Calculated properties

The (101) face of Gd2FeIrB4 (#11) was studied in r²SCAN+rVV10, where its work function equals 2.8 eV. The (130) face of Y4InAlSi4 (#83) was studied in r2SCAN, where its work function equals 3.5 eV. The (211) face of Y2Ni2O7 (#227) (spin polarization neglected) was studied in r²SCAN+U, where its work function equals 5.3 eV. Within r2SCAN, the (131) face of V2Cr2SiB6 (#65) (spin polarization neglected) is found to have a work function of 4.7 eV.